a mean-field microkinetic model on optB88-vdW//rev-vdW-DF2 (worse than guessing on published processes) predicts that thermally driven ALD of iridium on the (100) face of Ir from successive pulses of Ir(C5H7O2)(CO)2, O3 and H2 (doses: 10 Pa for 2 s then 100 Pa for 10 s then 100 Pa for 10 s, with 5 s purges, acac: acetylacetonate) (remark: this model missed its lab check; the model has no sink for the precursor's carbon, so any that stays limits growth) has a lower bound of the atomic layer deposition temperature window, scanned over 50–400 °C of 75 °C.
a mean-field microkinetic model on rev-vdW-DF2 (worse than guessing on published processes) gives an ALD cycle of NiCp2 then HCOOH depositing Ni thermally on Ni(111) (doses: 10 Pa for 2 s then 100 Pa for 10 s, with 5 s purges) (remark: this model missed its lab check; may miss an oxide, with no Hubbard U; the model has no sink for the precursor's carbon, so any that stays limits growth; rests on which adsorbates are assumed to crowd each other; the precursor may go on decomposing, so the real window may end far lower; the film may be impure; near this end, a gap in growth may be false, as a full layer can jam in the model) a lower bound of the atomic layer deposition temperature window, scanned over 50–400 °C of 350 °C.
a mean-field microkinetic model on rev-vdW-DF2 (worse than guessing on published processes) predicts that thermal Ru ALD (precursor: Ru(cymene)(chd), reactant: O3, substrate: Ru(10-11)) (doses: 10 Pa for 2 s then 100 Pa for 10 s, with 5 s purges, chd: 1,3-cyclohexadiene, cymene: p-cymene) (remark: this model missed its lab check; the model has no sink for the precursor's carbon, so any that stays limits growth; saturation is unsure, as dense layers rebuild the surface; rests on which adsorbates are assumed to crowd each other; the precursor may go on decomposing, so the real window may end far lower; the film may be impure) has a lower bound of the atomic layer deposition temperature window, scanned over 50–400 °C of 250 °C.